Compound; Case; Functional; Remark; Result
amorphous SiO2 surface bearing 4.1 OH groups per nm²; "HfCl4 adsorbed on a full inhibitor layer of butanoic acid (bound by nPrCOOH + OH* → C4H7O2* + H2O; 3.4 per nm²), 1.45 nm² periodic slab model"; transition-state theory on ωB97M-V//r²SCAN+rVV10; "not checked against measurements; one patch of a glass that a learned potential made; the slab has a lower form; with estimated vibrations"; "Arrhenius parameter E_a of molecular desorption at 250 °C 1.79 eV; decadic logarithm of the molecular desorption rate constant in s⁻¹ at 150 °C -3.4; decadic logarithm of the molecular desorption rate constant in s⁻¹ at 250 °C 0.7; decadic logarithm of the molecular desorption rate constant in s⁻¹ at 350 °C 3.5"
an interstitial O2 molecule in amorphous InGaZnO4 of low density (4.75 g/cm³); at a site beside a void where it rests at charge 0 as a triplet O2 molecule, with O bonded to no metal, and O bonded to Zn at 2.49 Å; HSE; "a learned potential made the glass; not checked against measurements, and a related check on crystals missed; one site in one model"; correlation energy U including structural relaxation 0.81 eV